DFT results

We ran DFT (r2SCAN) on hexagonal NbMn2Sb3 (space group P6_3/mcm, #193) and found that its calculated E_gap is 0.00 eV.